First-principles data

r²SCAN predicts that La<sub>4</sub>NiPd (101) [P4/mcc] (7.1 Å thick film) has a work function of 2.84 eV.

HISS predicts that the (101) surface of HfTiCu [P4/mmm] (11.7 Å film) has a work function of 3.19 eV.